tetragonal RhCu2Al3(101) surface in P4/mmm, 11.4-Å-thick slab; r2SCAN; surface energy: 1.7 J/m²
rhombohedral In3Te2(11-20) surface in R-3m, 4.3-Å-thick slab; r2SCAN (remark: doubtful: it includes the strain energy of another functional's geometry); surface energy: 0.3 J/m²
monoclinic Na3HoCl6(001) surface in P21/c, 20.1-Å-thick slab; PET-OMat-S (machine-learned potential); surface energy: 0.1 J/m²
monoclinic Sr3Ir2Ga4(010) surface in C2/m, 6.7-Å-thick slab; vdW-DF (remark: doubtful: it includes the strain energy of another functional's geometry); surface energy: 0.9 J/m²
tetragonal YAuO(100) surface in P4/nmm, 7.6-Å-thick slab; r2SCAN+rVV10; surface energy: 1.3 J/m²
orthorhombic Ag2ClF2(001) surface in Fddd, 4.7-Å-thick slab; MS-PBEl (remark: doubtful: it includes the strain energy of another functional's geometry); surface energy: 0.1 J/m²
orthorhombic TiTaAl4(010) surface in Cmcm, 6.1-Å-thick slab; r2SCAN+SOC; surface energy: 1.9 J/m²
monoclinic CaTi2WO8(110) surface in C2/m, 14.1-Å-thick slab; r2SCAN; surface energy: 1.0 J/m²
tetragonal ScNi2Al2(100) surface in P4/nmm, 7.6-Å-thick slab; SevenNet-0 (machine-learned potential); surface energy: 1.4 J/m²
orthorhombic Pd2B(010) surface in Pnnm, 7.6-Å-thick slab; MACE-MPA-0 (machine-learned potential); surface energy: 1.6 J/m²
hexagonal La2PtAs2(10-10) surface in P63/mmc, 3.8-Å-thick slab; PBEsol; surface energy: 1.2 J/m²
rhombohedral Ir2CoPt(11-20) surface in R3m, 4.0-Å-thick slab; r2SCAN; surface energy: 2.6 J/m²
monoclinic Ga6PAs5(100) surface in C2, 11.9-Å-thick slab; r2SCAN; surface energy: 0.7 J/m²
tetragonal Ag3Cu7(110) surface in P4mm, 7.7-Å-thick slab; HSE06 (remark: doubtful: it includes the strain energy of another functional's geometry); surface energy: 1.1 J/m²
tetragonal Pd2NiAu(110) surface in P4/mmm, 7.9-Å-thick slab; HSE06 (remark: doubtful: it includes the strain energy of another functional's geometry); surface energy: 1.1 J/m²
tetragonal Y4Au3Zn(110) surface in P4/mmm, 12.6-Å-thick slab; HSE12s (remark: doubtful: it includes the strain energy of another functional's geometry); surface energy: 1.1 J/m²
rhombohedral Zr3N(11-20) surface in R-3c, 14.0-Å-thick slab; MACE-MPA-0 (machine-learned potential); surface energy: 2.0 J/m²
BiPO4 in Cmcm, (100) surface, 3.5 Å film; r2SCAN+D3(BJ)-ATM; surface energy: 0.5 J/m²
monoclinic BeZnTe2(010) surface in Cm, 6.2-Å-thick slab; MACE-MPA-0 (machine-learned potential); surface energy: 0.3 J/m²
MnPdS2 in R-3m, (10-10) surface, 5.4 Å film; r2SCAN (remark: doubtful); surface energy: 0.5 J/m²
orthorhombic V4Pd(100) surface in Fmmm, 7.7-Å-thick slab; SevenNet-l3i5 (machine-learned potential); surface energy: 2.3 J/m²
tetragonal CaMgIn(100) surface in P4/nmm, 8.9-Å-thick slab; r2SCAN; surface energy: 0.8 J/m²
LiScPdSn in F-43m, (110) surface, 11.4 Å film; WC (remark: doubtful: it includes the strain energy of another functional's geometry); surface energy: 1.3 J/m²
tetragonal Rb2CdF4(001) surface in I4/mmm, 13.8-Å-thick slab; LDA (VWN) (remark: doubtful: it includes the strain energy of another functional's geometry); surface energy: 0.3 J/m²
Ca6PdAu5 in Cmmm, (010) surface, 7.5 Å film; r2SCAN; surface energy: 0.7 J/m²
PdAuIn2 in Fm-3m, (110) surface, 11.7 Å film; PBEsol; surface energy: 0.6 J/m²
hexagonal Pt5Al(10-10) surface in P-62m, 12.4-Å-thick slab; MEAM (force field); surface energy: 2.2 J/m²
tetragonal Zr2PdGe2(100) surface in P4/mbm, 9.9-Å-thick slab; HSE06 (remark: doubtful: it includes the strain energy of another functional's geometry); surface energy: 1.9 J/m²
CaZnSn in F-43m, (110) surface, 9.3 Å film; r2SCAN; surface energy: 0.8 J/m²
monoclinic Ca2RhGeSn(010) surface in C2/m, 6.6-Å-thick slab; PBEsol; surface energy: 1.1 J/m²
tetragonal Hf3RuCu2(110) surface in P4/mmm, 9.1-Å-thick slab; PET-OMAD-S (machine-learned potential); surface energy: 1.7 J/m²
tetragonal Co2Pt2Ni3(101) surface in I4/mmm, 7.8-Å-thick slab; r2SCAN; surface energy: 2.2 J/m²